First-principles data

| Crystal | Symmetry | Case | Theory | Surface energy [J m⁻²] |
|---|---|---|---|---|
| tetragonal Sc2Ni2In(100) surface | P4/mbm | 3.5 Å thick film | DFT (PBEsol) | 1.58 |